DFT results

formula  space group  method  μ_Mn [μB]
Ce8MnS17  C2/m  DFT (r2SCAN)  3.53